compound & space group & case & method & remark & κL (⊥ c, 300 K) [W/mK] & phonon thermal conductivity parallel to the c-axis at T = 300 K [W/mK] \\
\hline
indium gallium zinc oxide & No. 160 & Fe in an interstitial position (Fe_i), ordered cell, 1 × 10²⁰ defects per cm³, each with charge +3 and 5 unpaired electrons, no phonon scattering by free carriers & PBEsol (partly with r2SCAN force constants) + T-matrix and Boltzmann transport & the same calculation in r2SCAN missed its lab check on dopants that give free carriers; the defect's scattering is probably a little low; leaves out scattering by the defect's spin or reorientation; the real, disordered material conducts heat much less well & 15.7 & 13.5 \\